Computed values

[RPBE//rev-vdW-DF2] SiHOC(CH₃)(CHC(CH₃)(O))(a) → SiOC(CH₃)(CHC(CH₃)(O))(a) + H(a) on platinum(111): activation energy from the adsorbed reactant = 0.46 eV
[RPBE//rev-vdW-DF2] Al(CH₃O)* dissociation to Al* + CH₃O* on the Al-terminated (110) surface of Al₃Ta: activation energy from the adsorbed reactant = 0.17 eV
[r²SCAN+rVV10//rev-vdW-DF2] the reaction CH3CCH* → CH3CC* + H* on Al/Ni-terminated NiAl(110) precovered with 5.3 Al(CH3) per nm², 0.94 nm² cell (remark: the same calculation in rev-vdW-DF2 missed its lab check on clean surfaces' barriers; the layer rearranges into a higher form than its reference, and a lower one may exist): activation energy from the adsorbed reactant = 1.57 eV, reverse activation barrier from the separately adsorbed products = 1.26 eV, change in transition-state energy from the clean surface, with both energies relative to the gas = 0.60 eV
[optB88-vdW//rev-vdW-DF2] the reaction CHC(O)CCHCO* → CHC(O)CCHC* + O* on Ir(100) (remark: the same calculation in rev-vdW-DF2 missed its lab check): activation energy from the adsorbed reactant = 1.09 eV
[r²SCAN+rVV10//rev-vdW-DF2] reaction CH3C(CH2)C(CH3)CH3* → dmbd* + H* on Al/Ru-terminated RuAl(110), dmbd: 2,3-dimethylbutadiene (remark: the same calculation in rev-vdW-DF2 missed its lab check; the slab's lower magnetic state isn't used): activation energy from the adsorbed reactant = 0.14 eV
[r²SCAN+rVV10//rev-vdW-DF2] reaction HfH(cyclo[CCHCHCHCH])Cl* → HfHCl* + cyclo[CCHCHCHCH]* on Hf/N-terminated HfN(100) (remark: the same calculation in rev-vdW-DF2 missed its lab check; DFT didn't follow the whole path): activation energy from the adsorbed reactant = 2.07 eV
[rev-vdW-DF2] reaction Rh(Me-amd)(CO)2* → Rh(CO)2* + Me-amd* on Rh(111) precovered with 1.9 Me-amd per nm², 1.57 nm² cell, Me-amd: N,N'-dimethylacetamidinate (remark: this method missed its lab check on clean surfaces' barriers; the saddle has no imaginary mode on a rigid slab; the saddle is mainly another motion than the bond's breaking): activation energy from the adsorbed reactant = 0.09 eV, apparent activation energy relative to the gas-phase reactant = -3.26 eV
[RPBE//rev-vdW-DF2] TiSi₂(111) surface reaction SiHCl₃* → SiCl₃* + H* (C54 structure, Si-terminated slab, 8.8 at./nm² of preadsorbed Br), cell cross-section 1.36 nm^2 (remark: the surface itself rearranges; the layer has a lower arrangement that the search missed; the search may have missed a lower arrangement of the layer; may include a further rebuilding of the surface; the layer is metastable; the reactant is unbound in this method, so this means little): activation energy from the adsorbed reactant = 2.23 eV
[rev-vdW-DF2] acac-release step BH₂OC(CH₃)(CHC(CH₃)(O))* ⟶ acac* + BH₂* at the Ru(10-11) surface, acac: acetylacetonate (remark: this method missed its lab check; a lower, chelated state may have been missed): activation energy from the adsorbed reactant = 0.78 eV
[rev-vdW-DF2] the reaction SiF4* → SiF3* + F* on Si-terminated Mo3Si(110) precovered with 14.8 F per nm², 1.35 nm² cell (remark: this method missed its lab check on clean surfaces' barriers; the surface itself rearranges; the layer rearranges into a lower form than its reference; the layer has a lower arrangement that the search missed; the barrier may be too high, as the path starts above the reactants' lowest state; counts from the reactant's rearranged layer; the top may be too high, as its layer is in a higher form than the reactant's; may include a further rebuilding of the surface): activation energy from the adsorbed reactant = 2.58 eV
[r²SCAN+rVV10//rev-vdW-DF2] the reaction SiHCl3* → SiHCl2* + Cl* on Si-terminated TaSi2(10-12) precovered with 17.7 Ta per nm², 1.53 nm² cell (remark: the same calculation in rev-vdW-DF2 missed its lab check on clean surfaces' barriers; an adsorbed state may be short-lived; it may split as it lands; the layer has a lower arrangement that the search missed; the saddle is mainly another motion than the bond's breaking; further bonds break past the saddle): activation energy from the adsorbed reactant = 0.05 eV
[rev-vdW-DF2] CH₂CHCH₂(ads) → CH₂CHCH(ads) + H(ads) on RhSi(011) (MnP structure, b < a < c), Si termination, Si precoverage 10.1 nm⁻², cell cross-section 1.58 nm^2 (remark: this method missed its lab check on clean surfaces' barriers; the surface itself rearranges; an adsorbed state may be short-lived; the search may have missed a lower arrangement of the layer): activation energy from the adsorbed reactant = 1.82 eV